Calculated properties

At the transition-state theory on rev-vdW-DF2//r2SCAN+rVV10 (no better than guessing on published processes) level, the initial uptake of MoO2Cl2 after the inhibitor 3-hexyne (100 Pa; a layer with a one-molecule gap in each cell wherever it stays) on bare Cu(111) as against amorphous HfO2 with 6.7 × 10¹⁴ OH/cm² (precursor at 10 Pa) (remark: this method missed its lab check on sticking probabilities; first steps on ideal surfaces, not a film's selectivity; one patch of a glass that a learned potential made; the limits are for a further step that takes 1 s or no time; this approach missed its lab check on selectivity; uptake on Cu(111) is rough) shows a lower bound on the base-10 logarithm of the uptake rate on Cu(111) relative to HfO2 at 250 °C of -3.0, a lower bound on the base-10 logarithm of the uptake rate on Cu(111) relative to HfO2 at 400 °C of -8.4, a lower bound on the base-10 logarithm of the uptake rate on Cu(111) relative to HfO2 at 550 °C of -9.5, an upper limit of log10 of the uptake rate on Cu(111) over that on HfO2 at 250 °C of 0.0, an upper limit of log10 of the uptake rate on Cu(111) over that on HfO2 at 400 °C of -0.1 and an upper limit of log10 of the uptake rate on Cu(111) over that on HfO2 at 550 °C of -0.1.